With DFT (r2SCAN), we obtain for the (11-20) surface of MgCu2Se2 (R-3m) (11.7 Å film) a CBM depth below vacuum of 4.0 eV. Calculations on a (100)-oriented surface of triclinic NaIBr$_{3}$ (P$\bar{1}$, triclinic) (11.1 Å film) with TM yield a CBM depth below vacuum of 4.7 eV.